Calculated properties

When thermally activated atomic layer deposition of Ir on iridium (111) from (η⁵-C5H5)Ir(1,5-COD), O$_2$ and CH$_3$OH dosed in that order (doses: 10 Pa for 2 s then 100 Pa for 10 s then 100 Pa for 10 s, with 5 s purges, cod: 1,5-cyclooctadiene) is calculated with a mean-field microkinetic model on r2SCAN+rVV10//rev-vdW-DF2 (worse than guessing on published processes) (remark: this model missed its lab check; the model has no sink for the precursor's carbon, so any that stays limits growth; no sign that the precursor is stable), the ALD window upper limit (scan range 50–400 °C) is 375 °C.

When thermal ALD of Ru on Ru(10-11) from Ru(EtCp)(dmpd), then O$_2$, then H$_2$ (doses: 10 Pa for 2 s then 100 Pa for 10 s then 100 Pa for 10 s, with 5 s purges, dmpd: 2,4-dimethylpentadienyl) is calculated with a mean-field microkinetic model on r2SCAN+rVV10//rev-vdW-DF2 (worse than guessing on published processes) (remark: this model missed its lab check; the model has no sink for the precursor's carbon, so any that stays limits growth; no sign that the precursor is stable; saturation is unsure, as dense layers rebuild the surface), the ALD window upper limit (scan range 50–400 °C) is 400 °C.

When thermal ALD of Rh on Rh(100) using CpRh(butadiene) followed by O$_2$ (doses: 10 Pa for 2 s then 100 Pa for 10 s, with 5 s purges) is calculated with a mean-field microkinetic model on RPBE//rev-vdW-DF2 (worse than guessing on published processes) (remark: this model missed its lab check; the precursor already loosens a ligand as it lands; the model has no sink for the precursor's carbon, so any that stays limits growth; no sign that the precursor is stable; saturation is unsure, as dense layers rebuild the surface; near this end, the outcome rests on a by-product's vapour pressure, which is very unsure; near this end, etching may be this functional's error), the ALD window upper limit (scan range 50–400 °C) is 375 °C.

When NiSi$_2$ deposition on silicon-terminated NiSi$_2$(111) by thermal ALD with alternating pulses of Ni[MeC(NMe)2]2 (first) and SiH$_3$N(CH$_3$)$_2$ (doses: 10 Pa for 2 s then 100 Pa for 10 s, with 5 s purges, Me-amd: N,N'-dimethylacetamidinate) is calculated with a mean-field microkinetic model on r2SCAN+rVV10//rev-vdW-DF2 (worse than guessing on published processes) (remark: this model missed its lab check; growth from the precursor alone may be false; the precursor already loosens a ligand as it lands; the model has no sink for the precursor's carbon, so any that stays limits growth; no sign that the precursor is stable; saturation is unsure, as dense layers rebuild the surface), the ALD window upper limit (scan range 50–400 °C) is 175 °C.